Calculated properties

a mean-field microkinetic model on r²SCAN+rVV10//rev-vdW-DF2 (worse than guessing on published processes) predicts that Ir-on-Ir(111) thermal ALD with a CpIr(ethylene)2 half-cycle followed by the O3 half-cycle (doses: 10 Pa for 2 s then 100 Pa for 10 s, with 5 s purges) (remark: this model missed its lab check; the model has no sink for the precursor's carbon, so any that stays limits growth; saturation is unsure, as dense layers rebuild the surface; no growth of Ir, with solid IrO2 favoured; that may be false, as this functional puts deposition too far uphill) has a net Ir growth per cycle (100 °C) of 0.00 atoms/nm² and a net Ir growth per cycle (200 °C) of 0.00 atoms/nm².